First-principles data

r2SCAN meta-GGA run on P at a Si site of the [001] Σ5 (310) symmetric tilt grain boundary in C1 (CaF2-type) NiSi2, most open Si substitutional site, solute coverage 1/0.92 nm⁻² (remark: not checked against measurements) finished: segregation energy relative to a substitutional site in bulk NiSi2 (negative = favorable segregation) = -0.88 eV